Computed values

Task: estimate the r2SCAN+U result for K3CaCe2O6 in #12.
Answer: V/N 17.0 A^3/atom

Task: estimate the r2SCAN+rVV10 result for C17H14CoN2O4 in #2.
Answer: mean N Bader volume 13.0 Å3, mean H Bader volume 6.1 Å3, mean Co Bader volume 10.3 Å3, mean C Bader volume 9.1 Å3 and mean O Bader volume 16.3 Å3

Task: estimate the r2SCAN meta-GGA result for Fe3Ni12Si in #123.
Answer: ρλ figure of merit along the worst transport axis 15.6 ×10⁻¹⁶ Ω m² and transport spin polarization P_t 66 %

Task: estimate the r2SCAN meta-GGA result for Sr2AuGeSi2 in #69.
Answer: B_0 66 GPa

Q: What does r2SCAN meta-GGA give for YAuAl in #187?
A: The yttrium 4d density of states at the Fermi energy per eV per yttrium atom is 0.60, the gold 5d density of states at the Fermi energy per eV per gold atom is 0.054 and the aluminum 3p density of states at the Fermi energy per eV per aluminum atom is 0.22.

Q: What does r2SCAN meta-GGA give for CeRh2As2 in #129?
A: The Im ε_inter at ħω = 0.5 eV is 62, the Im ε_inter at ħω = 0.75 eV is 35, the Im ε_inter at ħω = 1 eV is 31, the Im ε_inter at ħω = 1.25 eV is 24, the Im ε_inter at ħω = 1.5 eV is 23 and the Im ε_inter at ħω = 2 eV is 15.

Q: What does r2SCAN meta-GGA give for La5Rh2Ga5 in #12?
A: The real part of the dielectric constant at a wavelength of 633 nm is -3.1 and the imaginary part of the relative permittivity at 633 nm is 17.

Q: What does r2SCAN+rVV10 give for Ti2Te3 in #167?
A: The ρλ figure of merit along the worst transport axis is 134 ×10⁻¹⁶ Ω m² and the transport spin polarization P_t is 86 %.